DFT results

r²SCAN+rVV10 predicts that tetragonal Br1 I2 O1 Rb5 (P4mm) has an atomic volume of 40 A^3/atom.